Within TASK, half-Heusler TiNiSi (uniaxial [001] strain of +2.4%, laterally clamped) is found to have a harmonic average of the effective mass of holes over crystal directions of 0.873 mₑ.
ilmenite-type MgGeO3 [R-3] was studied in BLYP, where its harmonic average of the effective mass of holes over crystal directions equals 1.974 mₑ.
Ga2AlN3 [I-4m2] (on the lattice of In2AlN3) was studied in PBEsol+D3, where its harmonic average of the effective mass of holes over crystal directions equals 0.274 mₑ.
Experimentally, unstrained SiC (3C, F-43m) has a hole mass of 0.45 m_e. 3C-SiC [F-43m] (+1% equibiaxial strain in (110)) was studied in DFT-LDA, where its harmonic average of the effective mass of holes over crystal directions equals 0.505 mₑ.
As measured, unstrained BN (cubic (c-BN), F-43m) has a shear modulus of 405 GPa. As measured, unstrained BN (cubic, F-43m) has a Young's modulus of 850 GPa (polycrystal, bulk, 100 nm indent depth, nanoindentation). Within DFT (PBEsol), BN [F-43m] (-2% equibiaxial strain in (111)) is found to have a harmonic average of the effective mass of holes over crystal directions of 0.531 mₑ, a VRH shear modulus G of 413.2 GPa, an aggregate Young's modulus Y (VRH) of 943.9 GPa, a total energy per atom referenced to zero strain of 16.53 meV/atom and a mean in-plane normal stress in the tension-positive convention of -23.29 GPa.
wurtzite MgSe [P6$_3$mc] was studied in PBE+D3(BJ), where its harmonic average of the effective mass of holes over crystal directions equals 0.511 mₑ.
Within DFT (PBEsol), zinc blende SiGe is found to have a harmonic average of the effective mass of holes over crystal directions of 0.147 mₑ, a VRH shear modulus G of 57.34 GPa, an aggregate Young's modulus Y (VRH) of 139.2 GPa, an elastic modulus C$_{11}$ of 138.2 GPa and an elastic modulus C$_{12}$ of 52.55 GPa.
Within GLLB-SC, TiSnS4 [I-4] (on the lattice of ZrSnS4) is found to have a harmonic average of the effective mass of holes over crystal directions of 1.150 mₑ.